r2SCAN run on K2 O6 Se2 Zn1 in R-3m, rhombohedral finished: mean Bader basin volume (K) = 18.2 Å³, mean Bader basin volume (Zn) = 9.1 Å³, mean Bader basin volume (Se) = 13.9 Å³, mean Bader basin volume (O) = 15.0 Å³
r2SCAN run on Ge1 Mn4 Ni4 Si3 in Pm, monoclinic finished: formation energy = -0.47 eV/atom